First-principles data

Calculations on tetragonal ThAsSe (space group P4/nmm, #129) with DFT (PBEsol) yield a shear modulus of 47 GPa and a Young's modulus of 122 GPa.

Calculations on hexagonal Hf6RuSb2 (space group P-62m, #189) with Meep, on r²SCAN yield a wire-grid extinction ratio at 248 nm of 32.6 dB and a wire-grid transmittance at 248 nm of 46 %.

With HSE06, on the structure from r²SCAN, of the electrons alone, at long wavelengths, we obtain for α-Sr3(PO4)2 (space group R-3m) a birefringence in HSE06 of 0.011 and a refractive index in HSE06 of 1.697.

With r2SCAN meta-GGA, we obtain for tetragonal ordered ScHf0.5Ti0.5Sn (space group P-4m2, #115) a formation energy of -0.57 eV per atom.